When CaLaAlHfO6 in P21, #4 is calculated with HSE06, the theoretical band gap is 6.61 eV. We ran HSE06 on As2O5 in C2/c and found that its theoretical band gap is 3.86 eV. Measurements on AlPO4 (phase not stated) find an optical gap of 8.1 eV. When AlPO4 (aluminum phosphate) in I-4, #82 is calculated with HSE06, the theoretical band gap is 7.35 eV. We ran DD-r²SCANH with spin-orbit coupling on Ca2Bi2O2Se3 in C2/m and found that its theoretical band gap is 1.14 eV.